DFT results

When interstitial O near the a-SiO2/a-InGaZnO4 interface (in the amorphous InGaZnO4 layer, 5.7 Å away from interface 1, +2 state bound to 1 In + 1 O + 1 Zn, -2 state to 2 Ga + 1 In + 1 Zn) is calculated with r2SCAN meta-GGA (remark: one site in one model; a metastable level in HSE06; the glass itself may hold the carrier; includes a wider rearrangement of the stack; the defect moves or rebonds away from this site; not converged with the cell's size; its depth differs with its charge; the same calculation in HSE06 missed its lab check), the ε(-1/-2) − E_VBM, a-InGaZnO4 is 0.70 eV.

We ran r2SCAN meta-GGA on near-interface Mg_Ga in an a-Al2O3/a-InGaZnO4 stack (d = 0.2 Å from interface 2 into a-InGaZnO4, local coordination 5 × O) (remark: one site in one model; a metastable level in HSE06; the glass itself may hold the carrier; involves a charge at which the stack's own anions bond to each other; the same calculation in HSE06 missed its lab check) and found that its ε(+1/0) − E_VBM, a-InGaZnO4 is 0.72 eV.